{"formula": "Hf3Sc2YN6", "sg": "#12", "xc": "r2SCAN+SOC", "average DOS within approximately ±0.4 eV of the Fermi level [states/eV per atom]": 0.208}
{"formula": "Al4Ni5Sc", "sg": "#123", "case": "(110) slab, 8.2 Å thick layer", "xc": "DFT-PBEsol", "surface formation energy [J/m^2]": 1.66}
{"formula": "RhHfSi", "sg": "#62", "case": "(010) slab, 7.8 Å thick layer", "xc": "hybrid DFT (HSE06)", "computed bandgap energy [eV]": 0.00}
{"formula": "In2La6O", "sg": "#225", "case": "neutral vacant In site (Va_In), 36 atoms per supercell", "xc": "r2SCAN+SOC", "average DOS within approximately ±0.4 eV of the Fermi level [states/eV per atom]": 1.090}
{"formula": "Ti2ZnAl3", "sg": "P2/m", "xc": "DFT-PBEsol", "atomic volume [Å³ per atom]": 15.3}
{"formula": "RbKHgTe", "sg": "F-43m", "case": "Sr substituting for K, 1 in 8", "xc": "DFT (LDA)", "remark": "doubtful: it includes the strain energy of another functional's geometry", "energy of substitution [eV]": -0.15}
{"formula": "CaPd6Sn6", "sg": "C2/m", "case": "Sb substituting for Sn (site 2 of 3), 1 in 12", "xc": "DFT (r2SCAN)", "energy of substitution [eV]": 0.28}
{"formula": "Ti3B3N", "sg": "#63", "xc": "DFT-PBEsol", "compression modulus [GPa]": 252}